First-principles data

VGeO₄ (I4₁md) / LDA+U / largest atomic spin magnetic moment: 1.020 μ_B
Hf₃VS₂Se₆ (P3m1) / HSE06+D3(BJ) (remark: doubtful) / calculated VBM–CBM gap: 0.3 eV
Co₂Pd₂Cu₃ (Imm2) / r²SCAN / electronic density of states near the Fermi level (within about 0.2 eV): 0.649 states/eV per atom / electron spin polarization in an energy window around EF: -54.53 % / largest atomic spin magnetic moment: 2.161 μ_B
CB₄Cl₆O (R3m) / LDA (remark: doubtful) / hole eff. mass (directional harmonic avg.): 4.044 m_e
K₂Li₂HfS₄ (C2/m) / PBEsol / total (electronic + ionic) dielectric constant: 18
cubic In₂Ge₂O₇, (111)-plane biaxial strain: +1.5%, cell clamped out of plane / r²SCAN (remark: doubtful) / hole eff. mass (directional harmonic avg.): 1.915 m_e
LuTaSe4 (P2/c), +1.8% shear strain between [001] and [010] / PET-OMat-S (machine-learned potential) / E(ε) − E(0): 0.484 meV atom⁻¹ / shear stress σs: 0.360 GPa
MgIn₂S₄ (R3̄m) / rev-vdW-DF2 / formation energy per atom: -0.9 eV atom⁻¹